DFT results

Sr2AuP in R3m by BLYP => shear modulus (Hill average) 15.49 GPa, Young's modulus (Hill average) 39.97 GPa, energy relative to the Fm-3m structure -8.44 meV/atom, Poisson's ratio (Hill average) 0.290, longitudinal speed of sound in a polycrystal 3.242 km/s